Simulation summary

Compound & Space group & Method & ΔHf [eV atom⁻¹] \\
\hline
ordered RuGe₀.₂₅Si₀.₇₅ & No. 146 & r2SCAN & -0.55 \\